We ran r²SCAN on rocksaline MgMoN2 and found that its sum of the elastic compliance constants s11 and s12 at 0 K is 1.44 1/TPa, its compliance coefficient S13 (0 K) is -0.22 1/TPa and its compliance coefficient S33 (0 K) is 1.91 1/TPa. When tetragonal BaO2 is calculated with r²SCAN, the sum of the elastic compliance constants s11 and s12 at 0 K is 5.57 1/TPa, the compliance coefficient S13 (0 K) is -1.46 1/TPa and the compliance coefficient S33 (0 K) is 8.14 1/TPa.